* tetragonal TiMo7 [#123], biaxially strained by -1% in the (001) plane: BLYP computed band gap 0.00 eV
* Hg6S2TeSe3 [P1]: PET-MAD-S 1.6 (machine-learned potential) formation energy -0.23 eV/atom
* orthorhombic FeMg2 [#63]: HSE06 magnetic moment 0.92 μB/atom
* tetragonal Y4Al2O [#139]: HSE12 volume 24.1 Å³/atom
* NiPdSn [I4/mmm]: r2SCAN density 9.806 g/cm³, mean distance to the nearest neighbour 2.663 Å, lattice constant a 3.895 Å, lattice constant c 12.67 Å, mean distance from the Pd site to its 9 nearest neighbours 2.711 Å
* tetragonal Ag4IrCu [#97], constrained to the Mg4IrCu lattice: LDA density of states within about 0.2 eV of the Fermi level 0.494 states/eV per atom
* SnGe2SeTe2 [P3m1]: LDA electron effective mass 0.17 m_e
* ScAgS2 [C2]: PBEsol volume 18.9 Å³/atom